Calculated properties

hexagonal Si2 V1 (#180), interstitial O diffusion / r2SCAN+rVV10 on rescaled r2SCAN geometries (remark: not checked against measurements; a lower path may have been missed) / classical energy barrier to three-dimensional migration (no ZPE) 0.76 eV / ZPE-corrected 3D migration barrier (ZPE from r2SCAN) 0.73 eV
hexagonal N1 Ta1 (#187), interstitial I diffusion, at the energy minimum I displaces one N atom and sits on its lattice site / r²SCAN (remark: not checked against measurements; the small cell strains the interstitial, raising its energy; the small cell strains the saddle, raising its energy; a lower path may have been missed) / classical energy barrier to three-dimensional migration (no ZPE) 7.15 eV / activation barrier for 3D migration including zero-point vibrational energy 7.14 eV
tetragonal Ir1 O2 (#136), interstitial C diffusion, at the energy minimum C displaces one O atom and sits on its lattice site / r²SCAN (remark: not checked against measurements) / classical energy barrier to three-dimensional migration (no ZPE) 1.80 eV / activation barrier for 3D migration including zero-point vibrational energy 1.77 eV
orthorhombic Si2 Ti1 (#63), interstitial Ar diffusion, the diffusing argon pushes a host silicon atom off its site and takes its place along the way / r2SCAN+rVV10 on rescaled r2SCAN geometries (remark: not checked against measurements; the lowest interstitial has a host atom off its site, which may take a high barrier to reach; the small cell strains the interstitial, raising its energy; the small cell strains the saddle, raising its energy; one hop wasn't confirmed by a DFT saddle, so a barrier may be higher; a lower path may have been missed; reaching this path from the most stable site may cost more) / classical energy barrier to three-dimensional migration (no ZPE) 2.04 eV / ZPE-corrected 3D migration barrier (ZPE from r2SCAN) 2.04 eV